{"compound": "Dy2Ge6O2Se7", "space_group": "P-3m1", "method": "r2SCAN+rVV10", "formation enthalpy [eV atom⁻¹]": -1.12}
{"compound": "SrAg₂SiSe₄", "space_group": "I222, #23", "method": "DFT (r2SCAN)", "formation enthalpy [eV atom⁻¹]": -0.88}
{"compound": "ScZrN₂", "space_group": "P4/nmm, #129", "method": "DFT (r2SCAN)", "formation enthalpy [eV atom⁻¹]": -2.09}
{"compound": "MgBe3Se4", "space_group": "I-42m", "method": "DFT (r2SCAN)", "formation enthalpy [eV atom⁻¹]": -1.02}
{"compound": "YTaRu₄Sn₂", "space_group": "R3̄m, #166", "method": "DFT (r2SCAN)", "formation enthalpy [eV atom⁻¹]": -0.47}
{"compound": "YNi2CuBe2", "space_group": "Cmmm", "method": "DFT-PBEsol", "formation enthalpy [eV atom⁻¹]": -0.38}
{"compound": "Ba₃Al₂TiO₄(BO₃)₂F₂", "space_group": "Amm2, #38", "method": "DFT (r2SCAN)", "formation enthalpy [eV atom⁻¹]": -3.26}
{"compound": "SrLaGa3O7", "space_group": "Cmm2", "method": "DFT (r2SCAN)", "formation enthalpy [eV atom⁻¹]": -2.68}
{"compound": "CsRb8AuO", "space_group": "Cmcm", "method": "DFT (r2SCAN)", "formation enthalpy [eV atom⁻¹]": -0.32}
{"compound": "Na₂Zn₁₁Al₆", "space_group": "R3̄m, #166", "method": "DFT-PBEsol", "formation enthalpy [eV atom⁻¹]": 0.01}
{"compound": "Mg₄HfSn(CN₂)₂N₄", "space_group": "P2/m, #10", "method": "DFT-PBEsol", "formation enthalpy [eV atom⁻¹]": -0.78}
{"compound": "Nb4Be2C5", "space_group": "P-3m1", "method": "DFT (r2SCAN)", "formation enthalpy [eV atom⁻¹]": -0.52}
{"compound": "simple cubic Bi", "space_group": "Pm-3m", "method": "r2SCAN+rVV10", "formation enthalpy [eV atom⁻¹]": 0.05}
{"compound": "La₄O₄(O₂)₃", "space_group": "C2/m, #12", "system": "without spin polarization", "method": "r2SCAN+rVV10", "formation enthalpy [eV atom⁻¹]": -2.67}
{"compound": "Fe₃Ga₂Si₃", "space_group": "P1̄, #2", "method": "DFT (r2SCAN)", "formation enthalpy [eV atom⁻¹]": -0.15}
{"compound": "Bi₂Mn₂O₇", "space_group": "I4̄2d, #122", "method": "r2SCAN+U", "formation enthalpy [eV atom⁻¹]": -1.61}
{"compound": "TlSiTe3", "space_group": "R-3", "method": "DFT (r2SCAN)", "formation enthalpy [eV atom⁻¹]": -0.12}
{"compound": "GaB4N5", "space_group": "P3", "method": "DFT (r2SCAN)", "formation enthalpy [eV atom⁻¹]": -1.02}
{"compound": "K3AgAl4O8", "space_group": "P21", "method": "r2SCAN+rVV10", "formation enthalpy [eV atom⁻¹]": -2.66}
{"compound": "Ba₂Pr₇P₆", "space_group": "R3̄m, #166", "method": "r2SCAN+rVV10", "formation enthalpy [eV atom⁻¹]": -1.40}
{"compound": "Tl₂MgNiAl₁₄F₄₈", "space_group": "R3m, #160", "method": "DFT (r2SCAN)", "formation enthalpy [eV atom⁻¹]": -3.68}
{"compound": "K₂PdH₆", "space_group": "Fm3̄m, #225", "method": "r2SCAN+rVV10", "formation enthalpy [eV atom⁻¹]": -0.29}
{"compound": "ThBeAs₂", "space_group": "P2₁/c, #14", "method": "DFT (r2SCAN)", "formation enthalpy [eV atom⁻¹]": -0.87}
{"compound": "ScHfN₂", "space_group": "P4/mmm, #123", "method": "DFT (r2SCAN)", "formation enthalpy [eV atom⁻¹]": -2.11}